DFT results

clean NiSi(010) surface (indexed in Pnma with b as the shortest axis), surface Ni atom (bonded to 4 Si, and to Cl of the adsorbate; 0.2 Å above the adsorbate-free surface's top heavy atom; one of 2 alike) beside intact adsorbed GeCl4, coverage 0.89 per nm²
functional: r²SCAN ΔSCF on r²SCAN+rVV10 geometries
remark: its lab check passed, but had no case like this; the thin slab distorts; the surface is metastable, as it has a lower form; partly dissociated, with a bond stretched by over 18%; at best metastable, as a reacted form is lower
Ni 2p3/2 relative binding energy (substrate line set to zero): -0.86 eV
initial-state contribution to the substrate-referenced nickel 2p3/2 binding-energy shift: -0.79 eV
relaxation contribution to the Ni 2p3/2 chemical shift with respect to the substrate peak: -0.07 eV